Benchmark for TaSe2 (P-6m2)

Lattice constant a
- calculated, r2SCAN+D3(BJ): 3.449 Å
- lab: 3.43 Å (4H(a))
- lab: 3.436 Å (4Ha)

Density
- calculated, r2SCAN+rVV10: 8.42 g/cm³
- calculated, r2SCAN+D3(BJ): 8.501 g/cm³
- calculated, r2SCAN+D4: 8.28 g/cm³
- calculated, rev-vdW-DF2: 8.58 g/cm³
- calculated, vdW-DF3-opt2: 8.66 g/cm³
- calculated, optB86b-vdW: 8.57 g/cm³
- lab: 8.665 g/cm³ (4Ha)

Lattice constant c
- calculated, r2SCAN+D3(BJ): 25.68 Å
- lab: 25.55 Å (4H(a))